Simulation summary

Within PBEsol on HSE06 geometries, an O vacancy (charge 0; 0.4 Å into the Si0.5Ge0.5 from the interface; nearest its centre are Si at 1.4 Å, Si at 1.4 Å and O at 2.5 Å) in a stack of SiO$_{2}$ on (001)-oriented Si$_{0.5}$Ge$_{0.5}$ strained to match the silicon lattice (remark: atoms' shifts narrowly missed their lab check; one small model of the interface; the alloy is an ordered stand-in) is found to have an initial-state Si 2p binding-energy shift caused by the defect (mean over 2 atoms 1.4 Å from the defect's centre) of -0.07 eV, an initial-state O 1s binding-energy shift caused by the defect (mean over 2 atoms 2.5 Å from the defect's centre) of 0.06 eV, an initial-state Si 2p binding-energy shift caused by the defect (one atom 3.0 Å from the defect's centre) of 0.07 eV, an initial-state O 1s binding-energy shift caused by the defect (one atom 3.1 Å from the defect's centre) of 0.03 eV, an initial-state Si 2p binding-energy shift caused by the defect (one atom 3.1 Å from the defect's centre) of 0.07 eV and an initial-state Ge 2p binding-energy shift caused by the defect (one atom 3.2 Å from the defect's centre) of 0.05 eV.
A Si vacancy (charge 0; 2.1 Å into the Si0.5Ge0.5 from the interface; nearest its centre are Ge at 2.0 Å, Si at 2.1 Å and Ge at 2.1 Å) in a stack of coherent epitaxial Si$_{0.5}$Ge$_{0.5}$ film on Si(001) was studied in PBEsol on HSE06 geometries (remark: atoms' shifts narrowly missed their lab check; one small model of the interface), where its initial-state Si 2p binding-energy shift caused by the defect (one atom 3.8 Å from the defect's centre) equals -0.06 eV, its initial-state Si 2p binding-energy shift caused by the defect (mean over 4 atoms 3.9 Å from the defect's centre) equals -0.09 eV, its initial-state Ge 2p binding-energy shift caused by the defect (mean over 2 atoms 3.9 Å from the defect's centre) equals -0.08 eV, its initial-state Ge 2p binding-energy shift caused by the defect (one atom 4.0 Å from the defect's centre) equals -0.09 eV and its initial-state Ge 2p binding-energy shift caused by the defect (one atom 4.5 Å from the defect's centre) equals 0.00 eV.
Within PBEsol on HSE06 geometries, a Si dangling bond (backed by two O and one Si) with added NH2 (charge 0; 1.7 Å into the amorphous SiO2 from the interface; nearest its centre are N at 0.3 Å, H at 1.1 Å and H at 1.1 Å) in a stack of SiO$_{2}$/Si(110) interface (remark: atoms' shifts narrowly missed their lab check; one small model of the interface) is found to have an initial-state Si 2p binding-energy shift caused by the defect (one atom 1.5 Å from the defect's centre) of 0.04 eV, an initial-state O 1s binding-energy shift caused by the defect (one atom 2.5 Å from the defect's centre) of 0.03 eV, an initial-state O 1s binding-energy shift caused by the defect (one atom 2.6 Å from the defect's centre) of 0.02 eV, an initial-state Si 2p binding-energy shift caused by the defect (one atom 2.8 Å from the defect's centre) of 0.00 eV, an initial-state O 1s binding-energy shift caused by the defect (one atom 2.9 Å from the defect's centre) of 0.18 eV and an initial-state O 1s binding-energy shift caused by the defect (one atom 3.0 Å from the defect's centre) of -0.15 eV.
Within PBEsol on HSE06 geometries, interstitial H (charge -1; 4.5 Å into the amorphous SiO2 from the interface; nearest its centre are H at 0.0 Å, Si at 1.5 Å and O at 2.3 Å) in a stack of SiO$_{2}$ on (001)-oriented Si$_{0.75}$Ge$_{0.25}$ strained to match the silicon lattice (remark: atoms' shifts narrowly missed their lab check; one small model of the interface; the alloy is an ordered stand-in) is found to have an initial-state Si 2p binding-energy shift caused by the defect (one atom 3.1 Å from the defect's centre) of -1.29 eV, an initial-state O 1s binding-energy shift caused by the defect (one atom 3.1 Å from the defect's centre, the lower in value of 2 sorts there) of -0.76 eV, an initial-state O 1s binding-energy shift caused by the defect (mean over 2 atoms 3.1 Å from the defect's centre, the higher in value of 2 sorts there) of -0.49 eV, an initial-state O 1s binding-energy shift caused by the defect (one atom 3.3 Å from the defect's centre) of -0.72 eV, an initial-state Si 2p binding-energy shift caused by the defect (one atom 3.5 Å from the defect's centre) of -0.50 eV and an initial-state O 1s binding-energy shift caused by the defect (one atom 3.7 Å from the defect's centre) of -0.39 eV.